Calculated properties

Within HSE06 ΔSCF on r2SCAN geometries, a gallium-on-zinc antisite in InGaZnO4 (indium gallium zinc oxide) (P2/m, No. 10) (Ga and Zn ordered in rows, charge +1, atom: O with 3 Ga at 1.90 to 1.95 Å and 1 Zn at 2.42 Å, 1.9 Å from the defect) (remark: such values missed their lab check) is found to have an O 1s core-level shift relative to the same site in the perfect crystal of 0.83 eV and an O 1s BE shift referenced to the mean over O sites in the pristine host of 1.10 eV.